First-principles data

Formula, Space group, System, Functional, Adsorption energy of the undissociated H2O molecule with the r²SCAN meta-GGA [eV]
Ir5Ge7, "I4mm, No. 107", (211) surface plane, r2SCAN, -0.45
ordered Hf2.5Zr1.5N, "C2/m, No. 12", (20-1) surface plane, r2SCAN, -1.13
Li4CoSbO6, "C2, No. 5", (10-1) surface plane, r2SCAN, -0.78
spinel copper thiochromite, -, (100) surface plane, r2SCAN, -0.83
Sc6Zr2N, "C2/c, No. 15", (010) surface plane, r2SCAN, -0.98
Ti6SiC4, "Cmcm, No. 63", (130) surface plane, r2SCAN, -0.92
nickel monosilicide (NiSi), "Pmmn, No. 59", (110) surface plane, r2SCAN, -0.19
TiIr, "Cmmm, No. 65", (110) surface plane, r2SCAN, -0.95
PdZnIn, "Cmcm, No. 63", (130) surface plane, r2SCAN, -0.27
Sn5S6, "C2/m, No. 12", (110) surface plane, r2SCAN, -0.35
Bi4O4S3, "Amm2, No. 38", (100) surface plane, r2SCAN, -0.65
Pd8Ga2P, C2/m, (201) surface, r2SCAN, -0.52